Calculated properties

Calculations on a Si vacancy near the interface of pseudomorphic Si0.5Ge0.5 on Si(001) (3.4 Å into the Si from interface 1, at a site bonded to 4 Si) with TASK (remark: one site in one model; one charge is only metastable; the same calculation in HSE06 missed its lab check) yield a +2/+1 trap level above the Si0.5Ge0.5 valence band edge of -0.49 eV and a +1/0 trap level above the Si0.5Ge0.5 valence band edge of -0.38 eV. Calculations on interstitial H near the interface of SiO2 on Si0.5Ge0.5(001) strained to Si (2.1 Å into the Si0.5Ge0.5 from interface 1, bonded to 2 Si at charge +1, bonded to 1 Si at charge -1) with hybrid DFT (HSE06) (remark: one site in one model; a metastable level; includes a wider rearrangement of the stack; this method missed its lab check) yield a +1/0 trap level above the Si0.5Ge0.5 valence band edge of 0.50 eV, a conduction band minimum of Si0.5Ge0.5 minus the (+1/0) charge transition level of 0.24 eV, a (+1/0) charge transition level above the VBM of amorphous SiO2 of 4.49 eV and a separation between the amorphous SiO2 conduction-band edge and the +1/0 trap level, E_C − E_t of 2.98 eV.